DFT results

Compound, Space group, Functional, Result
Zr2O, P312, HSE, calculated band gap 0.00 eV
cubic CuRuO₃, #204, HSE, calculated band gap 0.00 eV
triclinic C₁₂H₁₁BrO₄, #2, r2SCAN+rVV10, elastic stiffness C44 6.9 GPa; elastic stiffness C55 7.6 GPa; elastic stiffness C66 11.8 GPa; elastic stiffness C14 -3.4 GPa; elastic stiffness C15 6.9 GPa; elastic stiffness C16 -7.5 GPa
monoclinic LaTiTaO₆, #5, r²SCAN, compression modulus 127 GPa
Ba2Pd6ZnGe, C2/m, r²SCAN, Bader partial charge averaged over Ba sites 1.31 e; Bader partial charge averaged over Pd sites -0.51 e; Bader partial charge averaged over Zn sites 0.20 e; Bader partial charge averaged over Ge sites 0.21 e
Cr3TeI6Cl, P3m1, r2SCAN+U+rVV10, absolute value of the spin moment μ_S at the Cr site (SOC included) 3.21 μB; absolute value of the spin moment μ_S at the Te site (SOC included) 0.36 μB
monoclinic Sc₃MgO, #8, r²SCAN, "ħω_p 1.55 eV; v_F,rms 1.53 ×10⁵ m/s; interconnect figure of merit ρλ 35.0 ×10⁻¹⁶ Ω m²; minimum unscreened plasma frequency 1.29 eV; ω_p,max 1.79 eV; resistivity scaling figure of merit ρλ for the best axis 28.0 ×10⁻¹⁶ Ω m²"
tetragonal NiGeTaO₆, #102, r2SCAN+U, average atomic basin volume of nickel from Bader analysis 7.7 Å3; average atomic basin volume of germanium from Bader analysis 6.0 Å3; average atomic basin volume of tantalum from Bader analysis 8.9 Å3; average atomic basin volume of oxygen from Bader analysis 11.6 Å3